Simulation summary

Q: What does r2SCAN give for a neutral H interstitial in ZrAl3-type Pd3Tl (I4/mmm) (32-atom cell, Pd-rich)?
A: The formation energy E_f is -0.35 eV.

Q: What does MACE-MPA-0 (machine-learned potential) give for a neutral H interstitial defect in zinc-blende gallium phosphide (32-site supercell, μ_Ga at the Ga-rich limit)?
A: The formation energy E_f is 1.24 eV.

Task: estimate the r2SCAN result for a neutral S self-interstitial in CdS3SeZn3 (Cm) (pure-element reservoirs, 32-atom supercell) (remark: doubtful: it includes the strain energy of another functional's geometry).
Answer: formation energy E_f 2.24 eV

Task: estimate the optB88-vdW result for a neutral Ca self-interstitial in AsCa2Mg4N3 (Cm) (pure-element reservoirs, 50-atom supercell) (remark: doubtful: it includes the strain energy of another functional's geometry).
Answer: formation energy E_f 2.25 eV

Q: What does MACE-MPA-0+D3(BJ) (machine-learned potential) give for a neutral Ti-on-Sn antisite (site 1 of 2) in S7SeSn2Ti2 (P3m1) (pure-element reservoirs, 36-atom supercell)?
A: The formation energy E_f is -2.09 eV.

Task: estimate the MACE-MPA-0 (machine-learned potential) result for a neutral H interstitial defect in ordered Sn0.25Ge0.75O2 (Cmmm) (pure-element reservoirs, 24-atom supercell).
Answer: formation energy E_f 0.33 eV

Task: estimate the PBEsol result for a neutral Al-on-In antisite (site 1 of 2) in In3AlP4 (Pmm2) (32-atom cell, from the pure elements) (remark: doubtful: it includes the strain energy of another functional's geometry).
Answer: formation energy E_f -0.52 eV

Task: estimate the MACE-MPA-0 (machine-learned potential) result for a neutral Pd-on-Ni antisite (next to 5 Ni and 7 Pd) in NiPd (C2/m) (24-site supercell, μ_Ni at the Ni-rich limit).
Answer: formation energy E_f -0.04 eV

Task: estimate the BLYP result for a neutral Li interstitial in monoclinic ZrO2 (P21/c) (24-atom cell, Zr-rich).
Answer: formation energy E_f 0.75 eV

Q: What does PBEsol give for a neutral O vacancy (site 3 of 3) in tantalum pentoxide (C2/m) (28-site supercell, μ_O at the O-rich limit) (remark: doubtful: it includes the strain energy of another functional's geometry)?
A: The formation energy E_f is 5.90 eV.

Q: What does r2SCAN give for a neutral Hg vacancy (next to 1 Se and 3 Te) in Hg3ZnSe2Te2 (P1) (32-atom cell, from the pure elements)?
A: The formation energy E_f is 1.61 eV.

Task: estimate the LDA result for a neutral O interstitial defect in ordered AlAs0.5Sb0.5 (R3m) (pure-element reservoirs, 28-atom supercell) (remark: doubtful: it includes the strain energy of another functional's geometry).
Answer: formation energy E_f -2.40 eV

Q: What does PBE+D3(BJ) give for a neutral Sn-on-Si antisite in ordered Sn0.5Si0.5O2 (P-42_1m) (pure-element reservoirs, 24-atom supercell) (remark: doubtful: it includes the strain energy of another functional's geometry)?
A: The formation energy E_f is 3.83 eV.

Q: What does rVV10 give for a neutral Te self-interstitial in Bi2MnSe2Te2 (P1) (pure-element reservoirs, 28-atom supercell)?
A: The formation energy E_f is 1.78 eV.

Q: What does r2SCAN give for a neutral Ti vacancy (site 1 of 3) in Ge2Si2TaTi3 (Pmmm) (pure-element reservoirs, 32-atom supercell) (remark: doubtful: it includes the strain energy of another functional's geometry)?
A: The formation energy E_f is 1.82 eV.

Q: What does SevenNet-0 (machine-learned potential) give for a neutral Ti vacancy (11-fold site) in BSi2Ti6 (P-62m) (pure-element reservoirs, 27-atom supercell)?
A: The formation energy E_f is 2.66 eV.